Relaxed structures from a DFT study of these cases:
- a Ge dangling bond (backed by three O) with added F near the interface of GeO2 on Ge(111)
- a Ge dangling bond (backed by three O) near the interface of GeO2 on Ge(111)

They can include metastable forms and reference structures, such as a clean host or a free molecule. Learned potentials proposed many of the starting structures, and made any amorphous part.

A periodic cell (FGe119H4O64, charge -1), relaxed in r2SCAN:
188
Lattice="12.0419 0 0 -2.007 10.4286 0 0.332 0.7601 27.855" pbc="T T T"
Ge 3.826 0.386 0.339
Ge 6.143 3.767 0.798
Ge 4.062 7.38 0.9
Ge 2.047 3.8 0.959
Ge -0.052 7.238 0.981
Ge 8.039 0.295 1.106
Ge 11.91 0.377 1.067
Ge 10.123 3.823 1.087
Ge 8.123 7.346 1.231
Ge 4.083 2.574 1.497
Ge 6.03 6.112 1.614
Ge 2.059 6.155 1.646
Ge -0.023 9.608 1.572
Ge 3.851 9.691 1.644
Ge 8.086 2.642 1.779
Ge 0.071 2.663 1.865
Ge 10.069 6.088 1.955
Ge 7.999 9.621 2.024
Ge 4.086 2.537 4.028
Ge 2.054 6.081 4.123
Ge 6.07 6.05 4.109
Ge 0.044 9.536 4.104
Ge 4.063 9.55 4.114
Ge 8.073 2.619 4.232
Ge 0.067 2.608 4.29
Ge 10.096 6.054 4.37
Ge 8.067 9.547 4.412
Ge 4.053 4.862 4.901
Ge 2.085 1.409 4.986
Ge 6.063 1.414 4.987
Ge 6.014 8.344 5.029
Ge 2.057 8.392 4.976
Ge 10.073 1.466 5.09
Ge 0.096 4.914 5.084
Ge 8.033 4.918 5.073
Ge 10.109 8.391 5.105
Ge 4.06 4.844 7.385
Ge 2.088 1.39 7.467
Ge 6.084 1.408 7.451
Ge 10.084 1.429 7.522
Ge 0.093 4.871 7.52
Ge 8.047 4.89 7.528
Ge 2.062 8.344 7.455
Ge 6.049 8.32 7.484
Ge 10.101 8.353 7.561
Ge 4.093 0.235 8.278
Ge 12.091 0.261 8.317
Ge 2.094 3.697 8.33
Ge 6.025 3.709 8.309
Ge 10.083 3.751 8.303
Ge 4.045 7.134 8.28
Ge 0.073 7.174 8.331
Ge 6.069 10.646 8.284
Ge 8.05 7.198 8.365
Ge 10.087 3.73 10.74
Ge 4.07 7.093 10.749
Ge 2.118 10.634 10.727
Ge 6.097 10.619 10.741
Ge 2.112 3.675 10.812
Ge 6.019 3.677 10.774
Ge 0.076 7.129 10.775
Ge 8.044 7.163 10.845
Ge 10.088 10.672 10.774
Ge 0.086 9.478 11.435
Ge 8.058 2.536 11.463
Ge 4.096 9.407 11.522
Ge 0.047 2.581 11.569
Ge 10.076 6.026 11.618
Ge 4.07 2.459 11.722
Ge 2.075 5.987 11.682
Ge 6.027 5.953 11.706
Ge 8.09 9.489 11.66
Ge 0.103 9.415 13.827
Ge 8.075 2.546 13.87
Ge 0.051 2.595 14.016
Ge 4.151 9.35 13.964
Ge 10.05 5.987 14.074
Ge 6.006 5.856 14.22
Ge 2.061 5.983 14.183
Ge 8.112 9.467 14.157
Ge 4.067 2.339 14.253
Ge 6.23 1.203 14.741
Ge 10.048 1.44 14.707
Ge 1.903 1.207 14.766
Ge 8.081 4.765 14.848
Ge 10.2 8.319 14.77
Ge 2.081 8.378 14.819
Ge 0 4.896 14.93
Ge 6.129 8.2 14.913
Ge 3.939 4.63 15.082
O 6.866 0.609 16.312
O 1.289 0.932 16.433
O 9.829 1.935 16.411
H 8.229 4.639 16.359
O -1.294 8.421 16.494
O 1.977 8.818 16.567
O 6.404 8.145 16.691
O 3.735 4.216 16.817
Ge -1.233 9.948 17.345
Ge 0.169 5.226 17.371
O 3.961 7.055 17.404
O 6.701 2.888 17.83
O 9.129 10.175 17.809
Ge 7.037 1.18 17.94
Ge 10.151 1.179 17.942
Ge 5.625 7.176 17.922
Ge 2.41 7.738 17.883
O 1.077 3.816 17.956
O 6.257 5.546 17.968
O 1.182 6.526 17.981
O 10.617 5.449 18.078
Ge 2.797 3.729 18.205
O 8.591 0.785 18.636
O 3.152 2.061 18.587
O -0.107 9.855 18.675
O 10.999 2.401 18.835
O 3.802 10.76 18.797
Ge 6.803 4.212 18.956
O 8.555 7.135 19.191
Ge 9.56 5.719 19.435
O 8.458 4.351 19.49
O 5.88 7.95 19.469
O 2.581 8.358 19.495
Ge 2.442 0.82 19.611
O 3.292 4.728 19.562
Ge 3.137 9.891 20.131
Ge 7.431 7.877 20.312
Ge 11.71 2.327 20.422
O 5.864 3.804 20.375
O 1.08 1.325 20.56
O 8.058 9.47 20.57
O 1.722 10.761 20.68
O 0.174 3.916 20.866
Ge 4.293 4.353 20.936
O 10.317 5.985 20.97
O 10.42 1.747 21.445
O 4.311 9.763 21.405
F -0.03 8.788 21.654
O 4.532 5.859 21.771
O 7.213 6.907 21.77
Ge -0.522 5.125 21.922
O 3.571 3.135 21.967
Ge 8.188 10.52 21.952
O 0.862 6.183 22.145
Ge 0.857 7.815 22.738
Ge 5.818 6.497 22.761
O 2.469 8.381 22.835
O 9.676 10.146 22.809
O 6.706 10.329 22.838
Ge 4.032 9.119 23.011
H 10.926 4.6 23.205
O 5.153 7.899 23.542
Ge 3.354 3.025 23.701
H 6.804 10.651 23.748
O 6.257 5.351 24.033
O 1.969 2.055 24.181
O 3.021 4.655 24.232
O -0.076 7.886 24.217
O 4.24 10.346 24.238
O 4.805 2.406 24.482
Ge 9.52 9.888 24.514
O 8.966 8.24 24.601
O 1.556 10.296 24.905
O 8.227 10.975 25.012
Ge 5.045 0.779 25.151
Ge 2.203 0.845 25.457
O -1.152 10.195 25.514
O -0.234 5.424 25.632
O 2.146 6.918 25.64
O 10.056 3.235 25.702
Ge 0.403 7.057 25.677
Ge 2.902 5.354 25.818
Ge 6.109 5.584 25.776
O 9.095 5.806 25.974
Ge 8.475 7.424 26.044
O 6.749 7.175 26.137
Ge 10.182 1.626 26.384
O 4.49 5.705 26.416
Ge 10.414 4.762 26.507
O 5.401 0.877 26.857
O 6.772 4.372 26.862
O 2.708 1.507 26.986
O 2.088 4.42 27.038
O -0.119 7.933 27.075
O 8.729 1.118 27.199
H 4.358 8.16 27.23
O 11.696 1.57 27.256
O 8.878 8.467 27.368

A periodic cell (FGe119H4O64, charge -1), relaxed in HSE06:
188
Lattice="12.0419 0 0 -2.007 10.4286 0 0.332 0.7601 27.855" pbc="T T T"
Ge 4.231 0.225 0.807
Ge 6.209 3.672 0.794
Ge 0.004 7.142 0.897
Ge 4.127 7.212 0.86
Ge 11.961 0.292 1.007
Ge 2.121 3.612 0.966
Ge 10.149 3.744 1.087
Ge 8.175 0.241 1.173
Ge 8.196 7.253 1.202
Ge 0.061 9.54 1.464
Ge 2.1 6.018 1.578
Ge 6.114 6.016 1.61
Ge 4.184 2.529 1.66
Ge 8.133 2.584 1.835
Ge 4.117 9.465 1.783
Ge 0.094 2.57 1.85
Ge 10.142 6.02 1.953
Ge 8.112 9.514 2.044
Ge 0.096 9.517 4.035
Ge 4.149 2.536 4.139
Ge 2.094 6.018 4.082
Ge 6.119 6.008 4.112
Ge 4.119 9.496 4.227
Ge 0.109 2.555 4.277
Ge 8.118 2.587 4.272
Ge 10.143 6.016 4.366
Ge 8.129 9.506 4.431
Ge 4.097 4.864 4.946
Ge 2.129 1.372 4.984
Ge 6.118 1.389 5.042
Ge 2.073 8.333 4.957
Ge 10.12 1.43 5.096
Ge 0.136 4.867 5.073
Ge 8.079 4.893 5.093
Ge 6.088 8.294 5.062
Ge 10.18 8.361 5.091
Ge 4.094 4.857 7.416
Ge 2.086 8.328 7.445
Ge 2.116 1.37 7.459
Ge 6.12 1.397 7.489
Ge 10.114 1.423 7.523
Ge 0.116 4.846 7.516
Ge 8.078 4.884 7.543
Ge 6.092 8.311 7.512
Ge 10.146 8.348 7.551
Ge 12.116 0.26 8.309
Ge 2.125 3.683 8.311
Ge 6.056 3.71 8.328
Ge 10.101 3.739 8.326
Ge 4.076 7.147 8.302
Ge 0.103 7.155 8.319
Ge 6.109 10.645 8.298
Ge 2.112 10.65 8.275
Ge 8.097 7.195 8.374
Ge 6.121 10.648 10.747
Ge 2.13 10.651 10.723
Ge 2.133 3.685 10.78
Ge 6.031 3.699 10.791
Ge 10.075 3.738 10.774
Ge 0.093 7.14 10.756
Ge 4.094 7.135 10.769
Ge 10.094 10.706 10.758
Ge 8.073 7.183 10.852
Ge 0.08 9.5 11.383
Ge 8.04 2.542 11.535
Ge 4.122 9.46 11.53
Ge 0.067 2.623 11.557
Ge 2.094 5.994 11.637
Ge 10.102 6.045 11.626
Ge 4.08 2.479 11.718
Ge 6.05 5.983 11.719
Ge 8.109 9.517 11.653
Ge 0.084 9.465 13.762
Ge 8.027 2.543 13.967
Ge 0.079 2.686 14.002
Ge 4.175 9.43 13.966
Ge 2.075 6.011 14.111
Ge 10.076 6.032 14.081
Ge 8.129 9.53 14.138
Ge 4.065 2.391 14.243
Ge 6.035 5.903 14.234
Ge 2.08 8.409 14.647
Ge 1.907 1.257 14.726
Ge 10.086 1.515 14.663
Ge 10.199 8.378 14.758
Ge 6.149 1.226 14.925
Ge 8.111 4.802 14.859
Ge 6.14 8.27 14.886
Ge 0.036 4.989 14.983
Ge 3.945 4.694 15.061
O 9.954 2.083 16.338
O 1.275 0.99 16.372
H 8.294 4.711 16.367
O 1.857 8.831 16.358
O 10.67 8.534 16.482
O 6.335 0.636 16.597
O 6.327 8.309 16.663
O 3.655 4.269 16.765
O 3.908 7.072 17.215
Ge -1.282 10.058 17.33
Ge 0.217 5.484 17.442
O 6.268 5.661 17.721
Ge 2.449 7.926 17.725
O 6.659 3.01 17.789
Ge 5.544 7.246 17.808
O 9.109 10.349 17.823
Ge 10.108 1.341 17.895
Ge 6.86 1.305 18.134
O 1.071 4.069 18.058
O 10.668 5.776 18.089
O 1.21 6.781 18.097
Ge 2.79 3.875 18.224
O 8.531 0.891 18.433
O 3.047 2.189 18.537
O -0.158 9.981 18.652
O 10.893 2.57 18.83
Ge 6.821 4.402 18.8
O 3.067 9.008 18.884
O 8.497 4.544 19.217
O 8.533 7.361 19.211
Ge 9.533 5.933 19.397
O 5.749 7.818 19.434
O 3.395 4.869 19.533
O 6.014 0.904 19.559
Ge 2.354 0.962 19.582
O 6.009 4.236 20.329
Ge 7.287 7.976 20.269
Ge 3.042 10.014 20.311
Ge 11.604 2.482 20.415
O 0.958 1.459 20.478
O 7.531 9.674 20.471
O 1.606 10.948 20.659
O 0.077 4.033 20.946
Ge 4.406 4.571 20.917
O 10.163 6.055 20.991
F 1.951 8.427 21.078
O 10.313 1.883 21.417
O 7.207 7.019 21.739
O 4.092 9.758 21.683
Ge 7.81 10.703 21.835
O 3.809 3.254 21.878
Ge -0.574 5.34 21.92
O 4.526 5.986 21.921
O 0.749 6.457 21.886
O 0.255 9.52 22.612
O 9.198 9.976 22.612
Ge 1.094 7.956 22.716
Ge 5.889 6.611 22.815
O 6.393 10.807 22.823
H 10.952 4.89 23.262
Ge 4.01 9.085 23.28
O 2.055 1.771 23.5
Ge 3.339 2.936 23.516
O 2.622 8.086 23.575
O 5.384 8.055 23.63
H 6.639 10.997 23.738
O 6.373 5.398 24.021
Ge 0.094 10.521 24.005
O 2.748 4.415 24.24
O 0.069 7.536 24.213
Ge 9.222 9.738 24.313
O 4.672 2.369 24.509
O 8.787 8.08 24.542
O 4.1 10.325 24.532
O -1.306 10.203 24.977
O 8.034 10.811 25.023
O 1.344 10.349 25.216
Ge 4.844 0.805 25.3
O 10.05 3.088 25.729
Ge 0.473 6.835 25.705
Ge 2.912 5.046 25.843
O -0.132 5.181 25.797
Ge 6.166 5.449 25.762
O 9.185 5.719 25.929
Ge 8.487 7.297 26.044
O 2.166 6.596 26.053
O 4.527 5.47 26.296
O 6.788 6.994 26.3
Ge 10.18 1.472 26.368
Ge 10.419 4.615 26.513
O 6.83 4.249 26.873
O 5.172 1.061 26.985
O -0.143 7.771 27.045
O 2.36 3.945 27.081
O 11.708 1.335 27.199
H 4.445 8.129 27.198
O 8.755 1.043 27.271
O 8.927 8.357 27.341

A periodic cell (FGe119H4O64, charge -1), relaxed in HSE06:
188
Lattice="12.0419 0 0 -2.007 10.4286 0 0.332 0.7601 27.855" pbc="T T T"
Ge 3.794 0.385 0.339
Ge 6.137 3.764 0.803
Ge 4.057 7.377 0.913
Ge 2.047 3.794 0.967
Ge -0.053 7.232 1.002
Ge 8.022 0.288 1.119
Ge 11.892 0.37 1.076
Ge 10.104 3.817 1.096
Ge 8.12 7.334 1.238
Ge 4.079 2.565 1.506
Ge 6.024 6.106 1.625
Ge -0.036 9.604 1.582
Ge 3.829 9.691 1.649
Ge 2.057 6.149 1.662
Ge 8.074 2.634 1.794
Ge 0.061 2.66 1.861
Ge 10.065 6.081 1.968
Ge 7.984 9.611 2.031
Ge 4.086 2.527 4.032
Ge 6.067 6.043 4.115
Ge 2.051 6.071 4.134
Ge 0.041 9.531 4.108
Ge 4.061 9.541 4.116
Ge 8.067 2.612 4.242
Ge 0.063 2.6 4.286
Ge 10.093 6.046 4.38
Ge 8.061 9.537 4.418
Ge 4.051 4.852 4.904
Ge 2.082 1.404 4.985
Ge 6.06 1.403 4.992
Ge 6.009 8.335 5.033
Ge 2.055 8.386 4.978
Ge 10.07 1.459 5.087
Ge 0.092 4.904 5.086
Ge 8.029 4.911 5.078
Ge 10.107 8.386 5.106
Ge 4.058 4.837 7.384
Ge 2.086 1.384 7.463
Ge 6.081 1.401 7.45
Ge 10.082 1.422 7.518
Ge 0.089 4.86 7.521
Ge 8.043 4.882 7.53
Ge 2.059 8.338 7.453
Ge 6.045 8.312 7.485
Ge 10.099 8.347 7.561
Ge 4.091 0.228 8.272
Ge 12.09 0.256 8.312
Ge 2.092 3.689 8.325
Ge 6.022 3.702 8.307
Ge 10.078 3.742 8.303
Ge 4.041 7.127 8.277
Ge 0.072 7.165 8.324
Ge 6.068 10.64 8.276
Ge 8.049 7.191 8.36
Ge 10.079 3.719 10.739
Ge 4.069 7.088 10.743
Ge 2.119 10.629 10.719
Ge 6.098 10.614 10.729
Ge 2.11 3.668 10.802
Ge 6.014 3.67 10.769
Ge 0.078 7.119 10.765
Ge 8.043 7.154 10.836
Ge 10.088 10.669 10.766
Ge 0.086 9.471 11.414
Ge 8.048 2.525 11.465
Ge 4.101 9.404 11.507
Ge 0.046 2.579 11.563
Ge 10.078 6.017 11.604
Ge 8.091 9.482 11.642
Ge 4.066 2.454 11.71
Ge 6.026 5.947 11.697
Ge 2.076 5.978 11.674
Ge 0.109 9.405 13.803
Ge 8.066 2.534 13.876
Ge 4.165 9.351 13.944
Ge 0.056 2.601 14.01
Ge 10.053 5.98 14.055
Ge 8.118 9.46 14.131
Ge 4.061 2.332 14.231
Ge 6.004 5.844 14.206
Ge 2.065 5.975 14.171
Ge 1.903 1.196 14.745
Ge 10.055 1.433 14.679
Ge 10.204 8.312 14.745
Ge 6.211 1.196 14.751
Ge 8.086 4.763 14.834
Ge 2.096 8.373 14.784
Ge 0.003 4.904 14.937
Ge 6.135 8.192 14.892
Ge 3.94 4.618 15.078
H 8.238 4.655 16.345
O 6.71 0.606 16.364
O 1.301 0.903 16.406
O 9.829 1.91 16.38
O -1.303 8.421 16.465
O 2.02 8.813 16.526
O 6.39 8.15 16.666
O 3.734 4.19 16.808
Ge -1.242 9.938 17.321
Ge 0.182 5.269 17.382
O 3.977 7.033 17.413
O 6.838 2.949 17.788
O 9.125 10.173 17.773
Ge 7.032 1.229 17.945
Ge 10.146 1.166 17.911
Ge 5.641 7.186 17.91
Ge 2.441 7.757 17.853
O 1.088 3.864 17.954
O 6.298 5.574 17.975
O 1.193 6.574 17.974
O 10.644 5.492 18.108
Ge 2.8 3.72 18.201
O 8.586 0.757 18.575
O 3.096 2.044 18.571
O -0.146 9.856 18.668
O 10.988 2.379 18.811
Ge 6.853 4.24 18.947
O 5.816 0.6 18.974
O 8.598 7.192 19.214
O 5.904 7.961 19.449
O 2.659 8.457 19.415
O 8.48 4.421 19.53
Ge 9.588 5.774 19.458
Ge 2.399 0.813 19.605
O 3.313 4.685 19.568
Ge 3.127 9.969 20.141
O 5.888 3.791 20.328
Ge 7.438 7.904 20.31
Ge 11.68 2.337 20.402
O 1.044 1.337 20.543
O 8.008 9.507 20.589
O 1.662 10.745 20.679
O 0.137 3.924 20.843
Ge 4.335 4.329 20.927
O 10.341 6.02 20.992
O 10.392 1.779 21.427
O 4.253 9.771 21.44
F -0.014 8.758 21.706
O 4.585 5.827 21.761
O 7.225 6.918 21.751
Ge -0.528 5.117 21.929
O 3.635 3.124 21.978
Ge 8.141 10.568 21.955
O 0.862 6.152 22.184
Ge 5.848 6.493 22.752
Ge 0.867 7.777 22.782
O 9.619 10.181 22.81
O 2.482 8.313 22.907
O 6.668 10.422 22.852
Ge 4.021 9.097 23.031
H 10.909 4.566 23.197
O 5.184 7.902 23.504
Ge 3.392 3.015 23.703
H 6.791 10.713 23.766
O 6.287 5.367 24.036
O 2.001 2.061 24.175
O 3.062 4.634 24.249
O -0.066 7.839 24.252
O 4.227 10.301 24.274
O 4.824 2.376 24.489
Ge 9.492 9.907 24.509
O 8.962 8.259 24.608
O 1.55 10.298 24.902
O 8.199 10.971 25.033
Ge 5.044 0.757 25.168
Ge 2.201 0.845 25.442
O -1.165 10.219 25.475
O 10.045 3.229 25.721
O -0.226 5.404 25.701
O 2.149 6.884 25.665
Ge 0.414 7.029 25.715
Ge 2.929 5.338 25.825
Ge 6.129 5.59 25.776
O 9.11 5.818 25.95
Ge 8.483 7.428 26.04
O 6.764 7.176 26.137
Ge 10.159 1.623 26.397
O 4.513 5.712 26.403
Ge 10.392 4.757 26.518
O 5.369 0.854 26.874
O 6.781 4.389 26.874
O 2.692 1.481 26.982
O 2.139 4.4 27.048
O -0.084 7.931 27.097
O 8.712 1.131 27.218
H 4.354 8.147 27.242
O 11.664 1.543 27.272
O 8.892 8.435 27.382
